First-principles data

compound; system; theory; remark; I_IR per cell (E ⊥ surface) [km/mol]
α-cristobalite SiO2(101) with 4.9 single silanols per nm²; "band of the bend of CH bonded to two C and Ru (mixed with the C-C stretch of CH bonded to two C and Ru; the 2nd highest in wavenumber of 3 such; 3 modes per cell) at the reacting site before the step O-Ru(EtCp)* + N2H4 → O-Ru(NHNH2)* + EtCpH (earlier: Ru(EtCp)(dmpd) binds at O-H and loses dmpd as Hdmpd; dmpd = 2,4-dimethylpentadienyl), 1.6 nm² cell"; r²SCAN+rVV10; not checked against measurements; 49